Computed values

Task: estimate the DFT-LDA result for a neutral Al vacancy (V_Al) (site 1 of 2) in ordered In0.625Ga0.125Al0.25As (Pm) (32 atoms/cell) (remark: doubtful: the moment doesn't fit the electron count, so bands are partly filled on this k-mesh).
Answer: computed gap between filled and empty levels 0.000 eV